| compound | symmetry | functional | result |
|---|---|---|---|
| C12H6N4O2Zn | #7 | r2SCAN+rVV10 and r2SCAN | polaronic hole mass 3.2 m₀ |
| CuPtNiTa | #119 | r2SCAN | main component V_zz of the EFG tensor at Pt -11.2 ×10²¹ V/m²; platinum electric field gradient (EFG) asymmetry parameter 0.00; main component V_zz of the EFG tensor at Cu 0.05 ×10²¹ V/m² |